crystal, space group, system, theory, remark, formation energy [eV]
Y2VIr3, R-3m, "neutral V vacancy, 24-atom cell, from the pure elements", HSE06, doubtful: it includes the strain energy of another functional's geometry, 2.40